Q: What does r²SCAN ΔSCF on r²SCAN+rVV10 geometries give for a surface Hf atom (bonded to 6 O, and to 2 F of the adsorbate; 0.8 Å below the adsorbate-free surface's top heavy atom) beside the adsorbed product of the step WF5* → WF4* + F* (earlier: WF6 dissociates at its bond to F) on bare monoclinic HfO2(-111) (coverage 0.76 per nm²) (remark: its lab check passed, but had no case like this; the product may have lower forms; less sure for a transition metal in a compound)?
A: The Hf 4f7/2 BE shift from the substrate signal is 0.48 eV, the ΔBE_initial(Hf 4f7/2) vs. substrate peak is 0.34 eV and the Hf 4f7/2 XPS shift due to final-state effects, measured from the substrate's own peak is 0.14 eV.

Task: estimate the HSE06+D3(BJ) result for the V_S + 2F defect close to the a-HfO2/1L-WS2 interface (1.5 Å into the monolayer WS2 from interface 1) (remark: one site in one model; a metastable level; includes a wider rearrangement of the stack; this method missed its lab check).
Answer: Fermi level at the +1/0 charge-state crossover, relative to the monolayer WS2 VBM 0.00 eV

Q: What does RPBE give for an interstitial chlorine atom in Fe (elemental iron) [Im-3m, no. 229] (ferromagnetic, another low site, Cl next to 5 Fe, 1.47 Å from the nearest ideal Fe site)?
A: The smallest ħω of the three localized Cl modes in a rigid host lattice is 32 meV, the energy quantum of the second-highest of the three localised chlorine vibrations with the host held fixed is 51 meV and the ħω_max of the three Cl modes (fixed host) is 54 meV.

Task: estimate the HSE06+D3(BJ)//r²SCAN+rVV10 result for a cluster of 6 platinum atoms on the otherwise adsorbate-free (110) face of rutile TiO2 (lowest form found, unreacted with the surface) (remark: the same calculation in r2SCAN+rVV10 missed its lab check; depends on the slab's thickness).
Answer: per-atom dissociation energy of the supported cluster into isolated adatoms 1.65 eV, Eb = (E_slab + n E_atom − E_cluster/slab)/n 3.93 eV and fragmentation energy into adsorbed clusters of 4 and 2 atoms 2.58 eV

Q: What does PBEsol on HSE06 geometries give for rhenium on the aluminum site in AlN (aluminium nitride) (charge +3, spin 1/2, about Cs symmetry, nucleus: Re with 4 N at 1.85 to 1.89 Å, part of the defect and with the most spin) (remark: transition-metal guests' couplings missed their lab check; the orbital term is left out, and may be large)?
A: The anisotropic ¹⁸⁷Re hyperfine constant b (A∥ = a + 2b) is 178 MHz.

Task: estimate the DFT-r2SCAN result for a Zn atom (bonded to 4 O at 1.91 to 2.05 Å) in amorphous oxide with a metal composition of In:Ga:Zn = 10:1:1 (defect-free, quenched sample 6) (remark: such values missed their lab check; a learned potential made the glass).
Answer: ⁶⁷Zn quadrupole coupling C_Q (eQV_zz/h) 25.0 MHz and quadrupolar asymmetry parameter ηQ 0.19

Task: estimate the DFT-r2SCAN result for Al substituting for Si at the (103)[010] symmetric tilt grain boundary in C11b WSi2 (one solute atom per 1.00 nm²) (remark: not checked against measurements).
Answer: ΔE_seg for the lowest-energy segregation site, bulk WSi2 substitutional reference (negative = attractive) -0.35 eV

Q: What does ωB97M-V/SMD//B3LYP-D4 give for the H3PO4-promoted aqueous-phase hydrolysis of the Ge-Si linkage in the GeH(SiH3)2-SiH3 cluster representing SiGe (3 further explicit waters, etchant at 1 mol/L, direct path with no adduct) (remark: this method missed its lab check; a lower path may exist; ωB97M-V's barriers for Ge and SiGe are far above those from measured etch rates)?
A: The gas-phase electronic term ΔE‡_gas of the Gibbs energy of activation at 25 °C is 177.1 kJ/mol, the continuum solvation term of the activation Gibbs energy ΔG‡ at 25 °C is -16.3 kJ/mol, the zero-point correction to the Gibbs free energy barrier at 25 °C is -10.6 kJ/mol, the thermal correction to ΔH‡ at 25 °C (ZPE not included) is 2.6 kJ/mol and the activation entropy term −TΔS‡ at 25 °C is 49.6 kJ/mol.

Q: What does optB88-vdW//rev-vdW-DF2 give for ring-opening reaction of cyclo[CCCHCHCCHCHCH]* to adsorbed CHCHCCCHCHCCH over Rh(100) (remark: the same calculation in rev-vdW-DF2 missed its lab check)?
A: The ETS − EIS, with the adsorbed reactant as initial state is 0.92 eV.

Q: What does HSE06 on r²SCAN+rVV10 geometries give for a t-Hf0.5Zr0.5O2 (110) slab in vacuum (P42/nmc, 6 cation layers) (indexed on a 3.6 × 3.6 × 5.2 Å cell, Hf and Zr in alternate planes, with 2 × (O added as a peroxide) on each face per 26 Å² cell) (remark: this method missed its lab check; it may have no barrier to the lower form; only metastable; the k-mesh can miss a band edge)?
A: The IE from the bulk valence band edge (two-face mean) is 9.21 eV.

Q: What does rev-vdW-DF2 give for interstitial F in the subsurface of Al-terminated θ-CuAl2(001) (1.4 F atoms/nm², most stable site 2.15 to 5 Å deep)?
A: The ν_min(F) (lowest of 3 modes, fixed host) is 135 cm^-1, the ν_mid(F) (middle of 3 modes, fixed host) is 204 cm^-1 and the ν_max(F) (highest of 3 modes, fixed host) is 511 cm^-1.

Task: estimate the LAK on r²SCAN geometries result for an In atom (bonded to 5 O; to 6 O without the defect; 2.63 Å from the defect) at an O vacancy (charge 0; the missing O was bonded to 2 In and 2 Zn; nearest metals Zn at 1.4 Å, Zn at 1.5 Å, In at 2.4 Å, In at 2.6 Å and Zn at 3.6 Å) in amorphous oxide with a metal composition of In:Ga:Zn = 3:1:1 (remark: such values missed their lab check, which had only other elements; a learned potential made the glass).
Answer: ¹¹⁵In nuclear quadrupole coupling constant (C_Q) 171 MHz